Simulation summary

| Formula | Symmetry | System | Functional | Remark | Result | measured |
|---|---|---|---|---|---|---|
| TiVO4 | Cmmm | -1.2% biaxial strain in the (100) plane | PBEsol | - | volume 9.8 Å³/atom | - |
| Zn2SeTe | P-4m2 | +1% biaxial strain in the (100) plane, other dimensions held | PBE0 | - | theoretical band gap 2.54 eV | unstrained ZnSe0.5Te0.5 (alloy, F-43m): band gap = 2.12 eV |
| rhombohedral Ba2BiTaO6 | - | +2% biaxial strain in the (0001) plane | PBE | - | lattice constant a 6.271 Å; lattice constant c 14.59 Å; density 7.624 g/cm³; mean distance to the nearest neighbour 2.216 Å; shortest distance from O to its first shell of neighbours 2.025 Å; longest distance from O to its first shell of neighbours 2.025 Å | - |
| FeSi-type RuSi | - | - | PBE | doubtful: the gap is so narrow that the bands may be inverted | electron effective mass 1.05 m_e | - |
| YIn2GaSb4 | Pmm2 | - | MACE-MPA-0 (machine-learned potential) | - | lowest optical phonon at the zone centre (negative if imaginary) 13.57 cm⁻¹ | - |
| TaSi | P6_3/mmc | - | optB88-vdW | - | theoretical band gap 0.00 eV | - |
| CrNbCN | R3m | - | PET-OMat-S (machine-learned potential) | - | elastic constant C44 29.48 GPa; Poisson's ratio (Hill average) 0.373; longitudinal speed of sound in a polycrystal 7.077 km/s; transverse speed of sound in a polycrystal 3.185 km/s; elastic Debye temperature 494.2 K | - |
| rutile FeF2 | P4_2/mnm | - | PBEsol | - | magnetic moment 0.00 μB/atom | FeF2 (amorphous): saturation moment per atom = 1.3 μB (film, approximate; saturated at high field, below 21 K, magnetization) |